Computed values

| crystal | functional | remark | result |
|---|---|---|---|
| junction between Ga₀.₀₆₂₅Al₀.₉₃₇₅N and Ga₀.₅₆₂₅Al₀.₄₃₇₅N, pseudomorphic on GaN(0001) | HSE06+SOC | - | conduction-band offset (second layer minus the first layer) -0.732 eV; computed E_g(first layer) 4.93 eV; computed E_g(second layer) 4.00 eV |
| junction between Si₀.₈₄₃₇₅Ge₀.₀₆₂₅Sn₀.₀₉₃₇₅ and Ge₀.₈₁₂₅Si₀.₁₈₇₅, pseudomorphic on Si₀.₇₅Ge₀.₂₅(110) | HSE06+SOC | - | conduction-band offset (second layer minus the first layer) 0.287 eV; valence-band offset (first layer minus the second layer) -0.385 eV; computed E_g(first layer) 0.699 eV; computed E_g(second layer) 0.601 eV |
| junction between Cd₀.₃₁₂₅Mg₀.₆₈₇₅S₀.₁₈₇₅Te₀.₈₁₂₅ and Hg₀.₃₇₅Mg₀.₆₂₅S₀.₄₃₇₅Te₀.₅₆₂₅, pseudomorphic on MgSe₀.₅₆₂₅Te₀.₄₃₇₅(001) | HSE06+SOC | - | conduction-band offset (second layer minus the first layer) -0.730 eV; valence-band offset (first layer minus the second layer) 0.0726 eV; computed E_g(first layer) 2.19 eV; computed E_g(second layer) 1.54 eV |
| junction between Pb₀.₅Ba₀.₅HfO₃ and LaScO₃, pseudomorphic on BaSnO₃(001) | a dielectric-dependent hybrid+SOC | this method failed a lab check: barrier for electrons | conduction-band offset (second layer minus the first layer) 1.15 eV |